Calculated properties

When Al2GaBN4 [I-4] (biaxially strained by -2% in the (001) plane) is calculated with DFT-PBEsol, the strain energy is 8.673 meV atom⁻¹ and the average in-plane stress (σxx + σyy)/2 (tensile > 0) is -7.358 GPa.